First-principles data

Compound	Space group	System	Method	Remark	Result
GaScSiZn	Pmmm, No. 47	at the lattice parameters of ScZnGaAl	WC+SOC	doubtful	Fermi-surface average of v_F 6.139 10⁵ m/s
Cd₂K₂Po₂S	C2/m, No. 12	-	r²SCAN	doubtful	hole conductivity effective mass (directional harmonic mean) 0.607 m₀
Ca2Pd3Ge	R-3m	-	SCAN+rVV10	-	DOS near E_F (about ±0.2 eV) 0.321 states/eV per atom
SrCaNCl	R-3m	-	DFT-LDA	-	hole conductivity effective mass (directional harmonic mean) 2.370 m₀
WVSe2Te2	P3m1	-	HSE	-	calculated bandgap energy 0.00 eV
La3CSb	Pm-3m	-	HSE	-	calculated bandgap energy 0.00 eV
Ag₃Pt₂Y	Imm2, No. 44	-	DFT-LDA	-	DOS near E_F (about ±0.2 eV) 0.277 states/eV per atom
GeSn10C	P3m1	-	r²SCAN	-	wavenumber of the lowest-lying optical phonon at the Brillouin zone centre (negative if imaginary) 24.84 cm^-1
TiPtIn	P63/mmc	-	TM	-	DOS near E_F (about ±0.2 eV) 0.663 states/eV per atom
GaPbS	R3̄m, No. 166	-	r2SCAN+rVV10	-	DOS near E_F (about ±0.2 eV) 0.571 states/eV per atom
PbGe2S6	Fdd2	-	evGW@r2SCAN	doubtful: the result may owe much to the strain of another method's geometry	calculated bandgap energy 1.51 eV
Al₂HfZn	P4/mmm, No. 123	-	revTPSS	-	formation energy from the elements -0.40 eV atom⁻¹
Nb2VRh	P4/mmm	+3% biaxial strain in the (001) plane	HSE	-	DOS near E_F (about ±0.2 eV) 0.600 states/eV per atom; Fermi-surface average of v_F 3.855 10⁵ m/s; strain energy 32.44 meV/atom; mean in-plane stress σ_∥ (positive = tensile) 10.70 GPa
CaBi2S4	C2/m	-	GGA-PBEsol	-	static dielectric constant 25.6
As₂B₅P₃	R3m, No. 160	-	GGA-PBEsol	-	formation energy from the elements -0.26 eV atom⁻¹
F₆ScY	Fm3̄m, No. 225	-	PET-MAD-S 1.6 (machine-learned potential)	-	polycrystalline shear modulus in the Voigt-Reuss-Hill approximation 34.77 GPa; Hill-averaged Young's modulus 91.93 GPa; second-order elastic constant C11 224.3 GPa; second-order elastic constant C12 17.00 GPa; second-order elastic constant C44 13.14 GPa; Poisson's ratio (Voigt–Reuss–Hill average) 0.322